DFT results

Formula, Space group, Case, Theory, Result
Ba3BN3, #123, holes in the valence band, HSE06+SOC, "highest power factor over relaxation time (with a coefficient of at least 100 microvolt per K, 300 K) 14 ×10¹⁰ W/(m K² s)"
defect chalcopyrite HgAl2Se4, #82, -, r2SCAN meta-GGA, rms displacement along one axis at 298 K (Hg) 0.143 Å; rms displacement along one axis at 298 K (Al) 0.105 Å; rms displacement along one axis at 298 K (Se) 0.108 Å